Relaxed structures from a DFT study of Nb on Si's site in SiGe (F-43m)

They can include metastable forms and reference structures, such as a clean host or a free molecule. Learned potentials proposed many of the starting structures, and made any amorphous part.

A periodic cell (Ge128NbSi127, charge -1, net moment 2 μB), relaxed in r2SCAN:
256
Lattice="-11.0935 11.0935 11.0935 11.0935 -11.0935 11.0935 11.0935 11.0935 -11.0935" pbc="T T T"
Si 9.686 6.974 -6.924
Ge 8.321 5.554 -5.547
Ge 11.093 8.332 -5.541
Ge 8.318 11.098 -5.546
Ge 5.54 13.869 -5.539
Si 6.932 6.934 -4.161
Si 12.481 6.904 -4.197
Si 4.156 9.702 -4.157
Si 9.709 9.715 -4.156
Si 6.928 12.476 -4.157
Si 4.153 15.255 -4.15
Ge 5.549 5.539 -2.779
Ge 11.093 5.543 -2.785
Ge 16.63 5.55 -2.786
Ge 2.768 8.321 -2.766
Ge 8.321 8.322 -2.776
Ge 13.866 8.303 -2.796
Ge 5.532 11.099 -2.773
Ge 8.309 13.865 -2.767
Ge 2.768 13.885 -2.748
Si 4.159 1.389 -1.387
Si 9.71 1.389 -1.388
Si 6.939 4.153 -1.392
Si 12.482 4.165 -1.39
Si 18.017 4.161 -1.397
Si 4.154 6.917 -1.398
Si 9.71 6.931 -1.393
Si 1.428 9.721 -1.353
Si 6.935 9.714 -1.396
Si 12.483 9.696 -1.4
Si 4.136 12.458 -1.373
Si 6.916 15.247 -1.378
Si 1.372 15.288 -1.373
Ge 2.774 0.004 0.001
Ge 8.324 0.006 0.001
Ge 13.862 0 -0.002
Ge 19.409 0.006 0
Ge -0.001 2.772 0
Ge 5.549 2.773 0
Ge 11.101 2.771 -0.002
Ge 16.633 2.776 -0.005
Ge 2.768 5.541 0
Ge 8.338 5.528 -0.005
Ge 13.871 5.553 -0.003
Ge -0.001 8.34 0
Ge 5.595 8.262 -0.027
Ge 11.093 8.32 -0.004
Ge 8.313 11.098 0.001
Ge 5.504 13.874 -0.004
Ge 2.781 16.695 -0.048
Ge 2.705 11.177 0.053
Ge 0.252 13.924 0.254
Si 4.204 9.657 1.305
Si 4.024 15.206 1.347
Si 4.161 -1.381 1.391
Si 15.247 -1.381 1.389
Si 20.797 -1.378 1.386
Si 1.391 1.388 1.392
Si 6.936 1.388 1.391
Si 12.475 1.38 1.389
Si 18.019 1.39 1.386
Si 4.16 4.158 1.388
Si 9.718 4.15 1.39
Si 15.247 4.159 1.387
Si 1.371 6.932 1.373
Si 6.961 6.903 1.395
Si 12.482 6.935 1.386
Si -1.354 9.721 1.429
Si 9.704 9.706 1.384
Si 6.914 12.493 1.372
Si -1.375 15.288 1.373
Si 1.377 18.035 1.378
Ge 2.242 13.776 2.243
Ge 0.052 11.176 2.707
Nb 2.69 11.244 2.691
Ge 5.466 16.589 2.741
Ge 13.863 -2.77 2.778
Ge 19.397 -2.751 2.776
Ge 0 0.003 2.775
Ge 5.551 0.002 2.781
Ge 11.084 -0.007 2.778
Ge 16.629 0.01 2.776
Ge 2.784 2.771 2.785
Ge 8.325 2.771 2.779
Ge 13.862 2.77 2.776
Ge 19.408 2.774 2.774
Ge -0.001 5.541 2.77
Ge 5.55 5.538 2.779
Ge 11.103 5.54 2.776
Ge 16.637 5.545 2.772
Ge -2.767 8.321 2.769
Ge 2.769 8.283 2.77
Ge 8.339 8.299 2.776
Ge 5.599 11.063 2.771
Ge -2.75 13.885 2.77
Ge 8.311 13.865 2.763
Ge -0.049 16.695 2.782
Ge 2.766 19.417 2.767
Si 1.346 15.206 4.025
Si -1.374 12.458 4.137
Si 6.917 15.265 4.13
Si 4.146 18.016 4.147
Si 15.252 -4.16 4.159
Si 9.704 -4.149 4.168
Si 1.391 -1.381 4.162
Si 6.934 -1.387 4.17
Si 12.478 -1.384 4.169
Si 18.015 -1.374 4.162
Si -1.388 1.388 4.16
Si 4.179 1.389 4.18
Si 9.709 1.385 4.171
Si 15.246 1.389 4.168
Si 1.387 4.158 4.161
Si 6.939 4.155 4.17
Si 12.482 4.156 4.168
Si 18.018 4.156 4.163
Si -1.399 6.917 4.155
Si 4.167 6.931 4.168
Si 9.72 6.92 4.168
Si -4.158 9.703 4.157
Si 1.304 9.657 4.205
Si 6.949 9.675 4.163
Si 4.187 12.486 4.187
Si 9.701 12.482 4.153
Si -4.151 15.256 4.154
Ge 5.538 -2.782 5.539
Ge 16.636 -2.772 5.547
Ge 13.868 5.549 5.55
Ge 11.099 8.326 5.542
Ge -2.774 11.099 5.533
Ge 8.32 11.088 5.539
Ge -5.54 13.869 5.541
Ge -0.005 13.873 5.505
Ge 2.74 16.588 5.467
Ge 11.091 -2.762 5.565
Ge 2.78 0.002 5.552
Ge 8.328 -0.003 5.565
Ge 13.861 0.005 5.559
Ge -0.001 2.773 5.55
Ge 5.58 2.766 5.581
Ge 11.098 2.769 5.561
Ge -2.78 5.538 5.551
Ge 2.778 5.538 5.551
Ge 8.328 5.536 5.558
Ge -0.028 8.261 5.596
Ge 5.554 8.308 5.555
Ge 2.771 11.062 5.599
Ge 5.551 13.898 5.552
Si 6.932 -4.153 6.932
Si 12.481 -4.162 6.936
Si 4.169 -1.387 6.935
Si 1.39 1.388 6.937
Si -1.393 4.153 6.94
Si 4.169 4.155 6.94
Si -4.162 6.934 6.933
Si 6.94 6.926 6.941
Si 12.482 6.946 6.929
Si -1.397 9.714 6.936
Si 4.162 9.675 6.95
Si 9.708 9.709 6.932
Si -4.158 12.477 6.929
Si 1.371 12.492 6.914
Si 6.923 12.466 6.923
Si -1.379 15.247 6.917
Si 4.129 15.265 6.918
Si 9.722 -1.363 6.969
Si 6.986 1.392 6.987
Si 12.486 1.393 6.959
Si 9.715 4.156 6.953
Si 1.394 6.903 6.962
Ge 11.085 -5.546 8.318
Ge 8.324 -2.768 8.325
Ge 0 0.006 8.325
Ge 5.564 -0.003 8.329
Ge 2.778 2.771 8.326
Ge -0.006 5.528 8.339
Ge 5.557 5.536 8.328
Ge -5.548 5.553 8.321
Ge 11.098 5.562 8.314
Ge -2.777 8.321 8.322
Ge 2.775 8.299 8.339
Ge 8.321 8.325 8.322
Ge -5.547 11.098 8.319
Ge 0.001 11.098 8.314
Ge 5.538 11.088 8.321
Ge -2.768 13.865 8.31
Ge 2.763 13.865 8.311
Ge 8.309 13.865 8.31
Ge 11.116 0.018 8.377
Ge 8.411 2.756 8.411
Si 12.475 -6.936 9.702
Si 9.711 -4.152 9.712
Si 4.167 -4.15 9.705
Si 6.968 -1.363 9.723
Si -1.389 1.389 9.711
Si 4.17 1.385 9.71
Si 1.389 4.15 9.719
Si 6.952 4.156 9.716
Si -1.394 6.931 9.711
Si 4.167 6.92 9.721
Si 9.705 6.939 9.706
Si -6.924 6.974 9.687
Si -4.157 9.715 9.71
Si 1.383 9.706 9.705
Si 6.931 9.709 9.708
Si 4.152 12.482 9.701
Si 9.701 12.482 9.702
Si 9.875 1.447 9.876
Ge 8.317 -5.546 11.086
Ge 5.564 -2.762 11.092
Ge 2.777 -0.007 11.085
Ge 8.376 0.018 11.117
Ge -0.003 2.771 11.102
Ge 5.56 2.769 11.099
Ge -2.786 5.543 11.094
Ge 2.775 5.54 11.104
Ge 8.313 5.562 11.099
Ge -5.542 8.332 11.094
Ge -0.005 8.32 11.094
Ge 5.541 8.326 11.099
Ge 11.089 8.331 11.09
Si 9.7 -6.936 12.476
Si 6.935 -4.162 12.482
Si 4.168 -1.383 12.478
Si 1.388 1.38 12.476
Si 6.958 1.393 12.487
Si -1.391 4.166 12.483
Si 4.167 4.156 12.482
Si -4.198 6.904 12.482
Si 1.386 6.935 12.482
Si 6.928 6.946 12.483
Si -1.4 9.697 12.484
Ge 2.777 -2.77 13.863
Ge -0.002 0 13.862
Ge 5.558 0.005 13.862
Ge 2.775 2.77 13.862
Ge 5.549 5.549 13.869
Ge -0.004 5.554 13.872
Ge -2.797 8.303 13.867
Si 1.388 -1.381 15.247
Si 4.167 1.389 15.247
Si 1.386 4.159 15.248
Si 4.158 -4.16 15.253
Ge 5.546 -2.772 16.637
Ge 2.775 0.01 16.63
Ge -0.005 2.776 16.634
Ge 2.771 5.546 16.638
Ge -2.787 5.551 16.63
Si 4.161 -1.374 18.016
Si 1.385 1.39 18.02
Si -1.398 4.161 18.018
Si 4.162 4.156 18.02
Ge 2.775 -2.751 19.398
Ge -0.001 0.006 19.41
Ge 2.773 2.774 19.41
Si 1.385 -1.378 20.798

A periodic cell (Ge128NbSi127, charge -1, net moment 2 μB), relaxed in HSE06:
256
Lattice="-11.1025 11.1025 11.1025 11.1025 -11.1025 11.1025 11.1025 11.1025 -11.1025" pbc="T T T"
Ge 8.326 8.326 -8.326
Si 6.94 9.714 -6.941
Si 12.49 9.712 -6.939
Si 6.937 15.264 -6.939
Ge 5.552 8.326 -5.553
Ge 11.101 8.326 -5.551
Ge 8.338 11.103 -5.563
Ge 5.551 13.878 -5.55
Ge 13.874 5.576 -5.526
Si 15.268 4.166 -4.163
Si 6.941 6.937 -4.166
Si 4.165 9.712 -4.164
Si 9.716 9.714 -4.165
Si 6.957 12.489 -4.181
Si 4.159 15.262 -4.159
Si 12.49 6.957 -4.146
Ge 2.774 2.776 -2.775
Ge 8.326 2.776 -2.776
Ge 5.552 5.549 -2.776
Ge 11.101 5.551 -2.776
Ge 8.328 8.326 -2.776
Ge 5.576 11.106 -2.801
Ge 2.773 13.876 -2.768
Ge 5.548 16.651 -2.773
Si 4.155 1.388 -1.38
Si 15.265 1.388 -1.39
Si 1.388 4.166 -1.387
Si 6.94 4.161 -1.388
Si 12.49 4.163 -1.39
Si 4.165 6.938 -1.39
Si 9.716 6.937 -1.388
Si 6.939 9.712 -1.39
Si 4.19 12.475 -1.414
Si 9.712 12.489 -1.387
Si 6.934 15.262 -1.384
Si 4.159 18.037 -1.384
Si 1.386 20.815 -1.387
Ge 2.851 11.026 -0.076
Ge 2.772 -0.002 0.003
Ge 8.327 0.001 -0.001
Ge 13.874 0.003 -0.002
Ge 19.429 -0.001 0.001
Ge 0.003 2.777 0.004
Ge 5.55 2.776 0.001
Ge 11.105 2.772 -0.002
Ge 16.653 2.774 -0.001
Ge 8.338 5.539 0
Ge 2.775 5.554 0
Ge 13.876 5.55 -0.001
Ge 0.001 8.334 0.002
Ge 5.576 8.301 0.004
Ge 11.101 8.327 0.001
Ge 8.323 11.102 0
Ge 5.544 13.876 0.002
Ge 2.773 16.646 0.002
Ge -0.001 19.426 0
Si 4.162 -1.39 1.388
Si 9.721 -1.381 1.388
Si 15.258 -1.381 1.388
Si 1.387 1.388 1.388
Si 6.938 1.388 1.388
Si 12.49 1.388 1.388
Si 18.041 1.388 1.388
Si -1.388 4.166 1.389
Si 4.162 4.165 1.387
Si 9.722 4.156 1.388
Si 15.258 4.156 1.387
Si 1.387 6.943 1.388
Si 6.957 6.921 1.387
Si 12.49 6.939 1.388
Si 4.19 9.688 1.373
Si 9.712 9.715 1.387
Nb 1.386 12.49 1.387
Si 6.934 12.49 1.388
Si 4.189 15.292 1.403
Si 1.387 18.037 1.388
Si -1.388 20.815 1.387
Ge 8.338 -2.764 2.775
Ge 13.876 -2.775 2.777
Ge 0.003 -0.002 2.772
Ge 5.55 -0.001 2.775
Ge 11.105 0.003 2.778
Ge 16.652 0.001 2.776
Ge -2.776 2.776 2.775
Ge 2.772 2.777 2.772
Ge 8.327 2.774 2.777
Ge 13.874 2.772 2.778
Ge 16.641 5.539 2.776
Ge -0.001 5.554 2.776
Ge 5.551 5.552 2.776
Ge 11.103 5.55 2.777
Ge 2.774 8.334 2.774
Ge 8.326 8.326 2.776
Ge 5.543 11.104 2.774
Ge -2.769 13.876 2.774
Ge 8.323 13.878 2.776
Ge 0.001 16.646 2.774
Ge 2.775 19.426 2.776
Ge -0.077 11.026 2.852
Ge 2.85 13.954 2.851
Si 4.165 -4.163 4.166
Si 9.716 -4.162 4.164
Si 6.94 -1.386 4.164
Si 12.49 -1.388 4.166
Si -1.381 1.388 4.156
Si 4.155 1.387 4.156
Si 9.714 1.388 4.166
Si 15.265 1.387 4.166
Si 1.387 4.165 4.163
Si 6.937 4.163 4.162
Si 12.489 4.163 4.166
Si -1.391 6.938 4.166
Si 4.159 6.943 4.16
Si 9.714 6.941 4.162
Si 15.264 6.937 4.164
Si -4.165 9.712 4.166
Si 1.372 9.688 4.191
Si 6.935 9.718 4.16
Si -1.416 12.475 4.191
Si 4.189 12.505 4.19
Si 9.712 12.491 4.163
Si -4.16 15.262 4.16
Si 1.402 15.292 4.19
Si -1.385 18.037 4.159
Ge 5.539 2.775 5.54
Ge 8.325 5.552 5.55
Ge 5.548 8.329 5.549
Ge 11.102 8.338 5.54
Ge 2.773 11.104 5.544
Ge 0.001 13.876 5.544
Ge -2.774 16.651 5.549
Ge 8.328 -5.551 5.552
Ge 5.551 -2.774 5.552
Ge 11.101 -2.776 5.552
Ge 2.774 -0.001 5.551
Ge 8.326 -0.001 5.552
Ge 13.878 0 5.555
Ge 0 2.776 5.551
Ge 11.102 2.775 5.555
Ge -2.777 5.549 5.552
Ge 2.775 5.552 5.552
Ge 13.878 5.551 5.552
Ge -5.554 8.326 5.553
Ge 0.003 8.301 5.577
Ge -2.802 11.106 5.577
Ge 8.325 11.102 5.552
Ge -5.551 13.878 5.552
Ge 5.576 13.874 5.577
Si 9.716 -6.939 6.941
Si 6.941 -4.161 6.942
Si 12.49 -4.182 6.921
Si 4.163 -1.386 6.941
Si 9.718 -1.384 6.943
Si 1.387 1.388 6.939
Si 6.92 1.388 6.921
Si 12.49 1.387 6.944
Si -1.389 4.161 6.941
Si 4.161 4.163 6.937
Si 9.711 4.166 6.939
Si -4.167 6.936 6.942
Si 6.936 6.941 6.937
Si 12.489 6.957 6.921
Si -6.942 9.714 6.941
Si -1.391 9.712 6.94
Si 4.159 9.719 6.935
Si 9.714 9.716 6.937
Si 1.387 12.49 6.935
Si -6.94 15.264 6.937
Si -1.385 15.262 6.935
Si 1.387 6.921 6.957
Si -4.182 12.49 6.957
Si 6.956 12.491 6.957
Ge 8.338 -8.327 8.339
Ge 5.551 -5.551 8.329
Ge 11.101 -5.551 8.327
Ge 2.775 -2.764 8.339
Ge 8.328 -2.774 8.329
Ge 13.874 -2.802 8.301
Ge -0.001 0.001 8.328
Ge 5.551 -0.001 8.327
Ge 11.103 0.001 8.334
Ge -2.777 2.776 8.327
Ge 2.776 2.774 8.328
Ge 8.3 2.771 8.301
Ge 0 5.539 8.339
Ge 5.549 5.552 8.326
Ge 11.106 5.577 8.301
Ge -8.327 8.326 8.327
Ge -2.777 8.326 8.329
Ge 2.775 8.326 8.326
Ge 8.325 8.328 8.326
Ge -5.564 11.103 8.339
Ge -0.001 11.102 8.324
Ge 5.551 11.102 8.326
Ge 2.775 13.878 8.324
Si 9.721 -9.715 9.722
Si 6.94 -6.939 9.717
Si 4.163 -4.162 9.716
Si 9.718 -4.16 9.719
Si 1.387 -1.381 9.722
Si 6.942 -1.384 9.719
Si 12.505 -1.415 9.688
Si 4.165 1.388 9.715
Si 9.687 1.402 9.688
Si 1.388 4.156 9.722
Si 6.938 4.166 9.712
Si 12.475 4.19 9.688
Si -1.389 6.937 9.717
Si 4.161 6.941 9.715
Si 9.711 6.939 9.712
Si -4.166 9.714 9.717
Si 1.386 9.715 9.713
Si 6.936 9.716 9.715
Si -1.388 12.489 9.713
Ge 11.025 2.852 11.026
Ge 8.326 -5.551 11.102
Ge 5.551 -2.776 11.102
Ge 2.777 0.003 11.106
Ge 8.333 0.001 11.104
Ge -0.003 2.772 11.106
Ge 5.554 2.775 11.103
Ge -2.777 5.551 11.102
Ge 2.776 5.55 11.104
Ge 8.3 5.576 11.106
Ge -5.552 8.326 11.102
Ge 0 8.327 11.102
Ge 5.539 8.339 11.103
Si 6.92 -4.182 12.491
Si 4.165 -1.388 12.491
Si 9.687 -1.415 12.506
Si 1.387 1.388 12.49
Si 6.943 1.387 12.491
Si -1.391 4.163 12.491
Si 4.165 4.163 12.49
Si 9.687 4.19 12.476
Si 1.387 6.939 12.491
Si -4.146 6.957 12.491
Si 6.92 6.957 12.49
Ge 2.776 -2.775 13.877
Ge 8.301 -2.801 13.875
Ge -0.003 0.003 13.875
Ge 5.554 0 13.879
Ge 2.777 2.772 13.875
Ge -5.527 5.577 13.874
Ge -0.001 5.55 13.877
Ge 5.551 5.551 13.879
Si 1.388 -1.381 15.259
Si 4.165 1.387 15.266
Si -4.164 4.166 15.269
Si 1.387 4.156 15.259
Si 4.163 6.937 15.264
Ge 2.775 5.539 16.642
Ge 2.776 0.001 16.653
Ge -0.001 2.774 16.653
Si 1.387 1.388 18.042
Ge 0 -0.001 19.43

A periodic cell (Ge128NbSi127, charge +1), relaxed in DD-r2SCAN (7.7% exact exchange):
256
Lattice="-11.077 11.077 11.077 11.077 -11.077 11.077 11.077 11.077 -11.077" pbc="T T T"
Si 9.692 9.698 -9.693
Ge 8.306 8.315 -8.306
Si 9.688 6.934 -6.915
Si 6.923 9.698 -6.922
Ge 8.326 11.076 -5.552
Ge 8.308 5.542 -5.535
Ge 5.541 8.305 -5.541
Ge 11.082 8.309 -5.537
Ge 5.543 13.848 -5.545
Si 6.924 6.925 -4.151
Si 12.463 6.889 -4.188
Si 4.161 9.699 -4.161
Si 9.699 9.693 -4.155
Si 6.953 12.47 -4.179
Si 4.163 15.241 -4.164
Si 4.149 4.156 -4.15
Si 9.688 4.162 -4.142
Ge 2.766 2.77 -2.766
Ge 8.306 2.77 -2.761
Ge 5.541 5.535 -2.771
Ge 11.082 5.539 -2.768
Ge 16.605 5.528 -2.786
Ge 8.318 8.304 -2.773
Ge 13.846 8.286 -2.79
Ge 5.587 11.067 -2.813
Ge 2.79 8.331 -2.745
Si 4.241 12.494 -1.458
Si 4.145 1.387 -1.374
Si 9.692 1.384 -1.378
Si 15.229 1.388 -1.385
Si 6.923 4.154 -1.378
Si 12.465 4.152 -1.385
Si 17.994 4.157 -1.393
Si 4.161 6.915 -1.377
Si 9.699 6.922 -1.383
Si 15.234 6.918 -1.393
Si 6.939 9.689 -1.388
Si 12.465 9.679 -1.397
Si 1.394 9.737 -1.34
Ge 2.766 0 0.006
Ge 8.307 -0.001 0.005
Ge 13.843 0.006 0.001
Ge 19.384 0.004 -0.001
Ge 5.539 2.767 0.004
Ge 11.082 2.766 0.001
Ge 16.616 2.773 -0.002
Ge 2.77 5.532 0
Ge 8.326 5.524 -0.001
Ge 13.85 5.54 -0.002
Ge 0.013 8.309 0.014
Ge 5.587 8.263 -0.009
Ge 11.081 8.307 0
Ge 3.022 11.062 -0.014
Ge 8.314 11.076 -0.001
Ge 5.552 13.858 0
Ge 2.781 16.63 0
Nb 0.882 11.959 0.882
Si 4.152 -1.385 1.389
Si 15.222 -1.375 1.388
Si 1.383 1.387 1.384
Si 6.923 1.382 1.389
Si 12.46 1.383 1.388
Si 18 1.388 1.383
Si 9.702 4.145 1.388
Si 4.155 4.151 1.389
Si 15.239 4.162 1.384
Si 1.392 6.913 1.393
Si 6.953 6.897 1.394
Si 12.465 6.923 1.383
Si 4.241 9.618 1.418
Si -1.34 9.737 1.395
Si 9.698 9.692 1.384
Si 6.926 12.456 1.38
Si 4.056 15.133 1.373
Si 1.379 18.004 1.38
Ge 2.511 13.588 2.512
Ge 5.476 16.554 2.747
Ge 13.843 -2.767 2.771
Ge 0.005 0 2.767
Ge 5.539 -0.002 2.774
Ge 11.07 -0.007 2.769
Ge 16.616 0.003 2.768
Ge -2.767 2.77 2.767
Ge 2.773 2.767 2.774
Ge 8.31 2.766 2.771
Ge 13.85 2.773 2.768
Ge 0 5.532 2.771
Ge 5.543 5.531 2.771
Ge 11.08 5.539 2.768
Ge -2.746 8.331 2.791
Ge 2.775 8.291 2.776
Ge 8.315 8.306 2.771
Ge 5.552 11.076 2.782
Ge 8.303 13.845 2.768
Ge -0.001 16.63 2.782
Ge 2.767 19.381 2.768
Ge -0.015 11.062 3.023
Si -1.375 1.387 4.146
Si -4.15 4.156 4.149
Si 4.056 12.449 4.056
Si 1.372 15.133 4.056
Si 6.896 15.217 4.141
Si 4.14 17.974 4.141
Si 9.683 -4.159 4.157
Si 15.226 -4.15 4.157
Si 1.388 -1.385 4.153
Si 6.917 -1.394 4.157
Si 12.456 -1.386 4.155
Si 4.162 1.383 4.163
Si 9.691 1.379 4.155
Si 15.232 1.388 4.151
Si 6.927 4.149 4.157
Si 1.388 4.151 4.156
Si 12.465 4.156 4.151
Si -1.378 6.915 4.162
Si 4.163 6.912 4.164
Si 9.698 6.923 4.155
Si 1.417 9.618 4.242
Si -4.162 9.699 4.162
Si 6.934 9.688 4.162
Si -1.459 12.495 4.242
Si -4.165 15.241 4.164
Ge 5.528 -2.787 5.529
Ge 11.073 -2.768 5.543
Ge 2.773 -0.002 5.54
Ge 8.309 -0.004 5.543
Ge 13.847 0 5.533
Ge 0.003 2.767 5.54
Ge 11.077 2.77 5.533
Ge -2.772 5.535 5.541
Ge 2.771 5.531 5.544
Ge 8.305 5.541 5.536
Ge 13.848 5.544 5.532
Ge -5.542 8.305 5.541
Ge 5.541 8.308 5.542
Ge 11.075 8.326 5.525
Ge 8.309 11.082 5.54
Ge -5.546 13.848 5.544
Ge 5.476 13.823 5.477
Ge 2.746 16.554 5.477
Ge 13.845 -5.525 5.553
Ge 5.552 2.768 5.553
Ge -0.01 8.263 5.588
Ge -2.814 11.067 5.588
Ge 2.781 11.076 5.553
Ge -0.001 13.858 5.553
Si 9.683 -6.92 6.918
Si 6.918 -4.159 6.918
Si 12.458 -4.134 6.944
Si 4.157 -1.394 6.918
Si 9.692 -1.385 6.93
Si 1.388 1.382 6.924
Si 6.943 1.381 6.944
Si 12.469 1.392 6.914
Si 4.156 4.149 6.927
Si -1.379 4.154 6.924
Si 9.699 4.161 6.916
Si -4.152 6.925 6.924
Si 6.925 6.924 6.926
Si 12.47 6.953 6.898
Si -6.923 9.698 6.924
Si -1.389 9.689 6.94
Si 4.162 9.688 6.935
Si 9.693 9.7 6.922
Si 1.379 12.457 6.927
Si 6.889 12.463 6.889
Si 4.14 15.217 6.897
Si 1.393 6.897 6.954
Si -4.18 12.47 6.954
Ge 11.073 -5.535 8.31
Ge 8.305 -2.771 8.306
Ge 0.004 -0.001 8.308
Ge 5.542 -0.004 8.31
Ge 11.09 0.013 8.309
Ge -2.762 2.77 8.307
Ge 2.77 2.766 8.31
Ge 8.331 2.79 8.332
Ge 13.852 2.775 8.292
Ge -5.536 5.542 8.309
Ge -0.002 5.524 8.326
Ge 5.535 5.541 8.306
Ge 11.067 5.587 8.264
Ge -8.307 8.315 8.307
Ge -2.773 8.304 8.319
Ge 2.77 8.306 8.316
Ge 8.303 8.318 8.304
Ge -5.553 11.076 8.326
Ge -0.002 11.076 8.315
Ge 5.539 11.082 8.309
Ge 2.767 13.845 8.304
Ge 8.286 13.846 8.287
Si 12.494 4.241 9.619
Si 12.456 -6.923 9.692
Si 9.692 -4.147 9.693
Si 6.93 -1.385 9.693
Si -1.379 1.384 9.692
Si 4.154 1.379 9.692
Si 9.737 1.394 9.738
Si 1.387 4.145 9.703
Si -4.143 4.162 9.689
Si 6.915 4.161 9.7
Si -6.916 6.934 9.689
Si -1.384 6.922 9.7
Si 4.154 6.923 9.699
Si 9.688 6.939 9.689
Si -9.693 9.698 9.692
Si -4.155 9.693 9.7
Si 1.384 9.692 9.699
Si 6.922 9.7 9.694
Si 9.679 12.465 9.68
Ge 11.07 -8.309 11.071
Ge 8.309 -5.535 11.074
Ge 5.542 -2.768 11.074
Ge 2.768 -0.007 11.071
Ge 8.309 0.013 11.091
Ge 0 2.766 11.083
Ge 5.532 2.77 11.077
Ge 11.062 3.023 11.063
Ge -2.768 5.539 11.083
Ge 2.767 5.539 11.081
Ge 8.263 5.587 11.068
Ge -5.538 8.309 11.083
Ge -0.001 8.307 11.082
Ge 5.524 8.326 11.076
Ge 11.075 8.315 11.076
Si 9.691 -6.923 12.457
Si 6.943 -4.134 12.459
Si 4.154 -1.386 12.457
Si 1.387 1.383 12.461
Si 6.913 1.392 12.47
Si -1.385 4.152 12.466
Si 4.15 4.155 12.466
Si 9.618 4.241 12.495
Si -4.188 6.889 12.463
Si 1.382 6.923 12.466
Si 6.897 6.953 12.471
Si -1.398 9.679 12.466
Ge 5.552 -5.524 13.845
Ge 2.77 -2.767 13.844
Ge 0 0.006 13.844
Ge 5.532 0 13.848
Ge 5.531 5.544 13.849
Ge -2.791 8.286 13.847
Ge 2.767 2.773 13.851
Ge 8.291 2.775 13.853
Ge -0.003 5.54 13.851
Si 4.156 -4.15 15.226
Si 1.387 -1.375 15.223
Si -1.385 1.388 15.23
Si 4.15 1.388 15.233
Si 1.383 4.162 15.24
Ge 2.767 0.003 16.617
Ge -0.003 2.773 16.617
Ge -2.787 5.528 16.606
Si 1.382 1.388 18.001
Ge -0.001 0.004 19.385
